Computed values

At the r2SCAN ΔSCF on r2SCAN+rVV10 geometries level, a surface Ti atom (bonded to 3 N, and to F of the adsorbate; 0.7 Å above the adsorbate-free surface's top heavy atom) beside reacted NF3 (split into F2HN (with H from the slab, with no bond to the surface) and F (on Ti)) on NH/TiN(111) (1 ML, bulk-continuation N sites) (coverage = 1.08/nm2) (remark: its lab check passed, but had no case like this; an idealized termination; other products may be lower) shows a Ti 2p3/2 binding energy shift relative to the substrate peak of 1.01 eV, a ΔBE_initial(Ti 2p3/2) vs. substrate peak of 0.33 eV and a final-state relaxation term in BE(Ti 2p3/2) − BE(substrate Ti 2p3/2) of 0.68 eV.
At the PBEsol ΔSCF on r2SCAN+rVV10 geometries level, a surface Ti atom (bonded to 5 O, and to N of the adsorbate; 1.2 Å below the adsorbate-free surface's top heavy atom; one of 2 alike) beside reacted Hf(NMe2)4 (split into C6H18HfN3 (on O and Ti) and C2H6N (on Ti)) on clean rutile TiO2(110) surface (coverage = 0.87/nm2) (remark: its lab check passed, but had no case like this; other products may be lower; less sure, as electrons probably drifted into a level that the hole pulls down; less sure for a transition metal in a compound) shows a Ti 2p3/2 binding energy shift relative to the substrate peak of 0.06 eV.
At the RPBE ΔSCF on r2SCAN+rVV10 geometries level, a Ti atom (bonded to 4 F, and to 2 Si of the surface) of intact adsorbed TiF4 on pristine C54 TiSi2(001) (coverage = 0.64/nm2) (remark: its lab check passed, but had no case like this; the thin slab distorts; the surface is metastable, as it has a lower form; less sure for a transition metal in a compound) shows a Ti 2p3/2 binding energy shift relative to the substrate peak of 2.18 eV.